First-principles data

When Cu2SrSe2 in P-3m1, No. 164 is calculated with hybrid DFT (HSE06), the calculated widest gap near the Fermi level is 1.672 eV and the calculated gap between filled and empty levels is 1.672 eV.
When a Vac_Te× center (site 2 of 3) in Zn8SSe4Te3 in Pm, No. 6 (32-site supercell) is calculated with hybrid DFT (HSE06), the calculated widest gap near the Fermi level is 1.500 eV and the calculated gap between filled and empty levels is 1.500 eV.
When a neutral Br vacancy in Ag3BrI2 in Cm (30-atom cell) is calculated with DFT (PBEsol), the calculated widest gap near the Fermi level is 1.896 eV and the calculated gap between filled and empty levels is 0.000 eV.
As measured, undoped AgAlO2 (β, cristobalite type) has a band gap of 2.83 eV. We ran hybrid DFT (HSE06) on W substituting for Ag in AgAlO2 in P63/mmc (1 in 8) and found that its calculated widest gap near the Fermi level is 0.483 eV and its calculated gap between filled and empty levels is 0.000 eV.
When a neutral Cd vacancy (next to 4 Se) in Cd5S2Se3 in I-4m2 (30-atom cell) is calculated with hybrid DFT (HSE06) (remark: doubtful: the run may have ended in a false, metastable or unconverged electronic or spin state), the calculated widest gap near the Fermi level is 1.644 eV.
We ran TM on a Br_Se center in a sheet of MoWS3Se (site fraction 1/6) and found that its calculated widest gap near the Fermi level is 1.336 eV and its calculated gap between filled and empty levels is 0.000 eV.
When a Vac_Se× center (7-fold site) in K3GeSe3 in C2/m, No. 12 (28-site supercell) is calculated with M06-SX, the calculated widest gap near the Fermi level is 2.174 eV and the calculated gap between filled and empty levels is 2.174 eV.
When ordered Sn0.25Ge0.5625Si0.1875 in P1, No. 1 is calculated with hybrid DFT (HSE06), the calculated widest gap near the Fermi level is 0.429 eV and the calculated gap between filled and empty levels is 0.429 eV.